{"compound": "Ti-Ag-Ir compound TiAgIr2", "space_group": "P4/mmm", "method": "PBEsol", "remark": "without LO-TO splitting", "highest phonon wavenumber at q = 0 (without LO–TO splitting) [cm-1]": 226}